Computed values

Task: estimate the HSE06 result for neutral antisite Ag on the Te sublattice (4-fold site) in AgV4Te8 (space group I-4m2) (26 atoms per supercell, pure elements as reference) (remark: doubtful: it includes the strain energy of another functional's geometry).
Answer: defect formation enthalpy ΔHf 1.59 eV

Task: estimate the mBEEF result for a neutral missing In atom (site 2 of 2) in ordered Zr3In0.75Ga0.25 (space group P4/mmm) (32 atoms per supercell, pure elements as reference) (remark: doubtful: it includes the strain energy of another functional's geometry).
Answer: defect formation enthalpy ΔHf 3.94 eV

Q: What does PBEsol give for a neutral missing Al atom (site 2 of 2) in ordered Ga0.25Al0.75N (space group P-4m2) (32 atoms per supercell, pure elements as reference)?
A: The defect formation enthalpy ΔHf is 8.45 eV.

Task: estimate the r²SCAN-L result for neutral interstitial H in Ru6ScP4 (space group P-6m2) (33 atoms per supercell, pure elements as reference) (remark: doubtful: it includes the strain energy of another functional's geometry).
Answer: defect formation enthalpy ΔHf 0.43 eV